Calculated properties

- ScZrSnC [P63mc], (11-20) surface, 8.3 Å film: PET-OMAD-S (machine-learned potential) surface energy per unit area 1.81 J m-2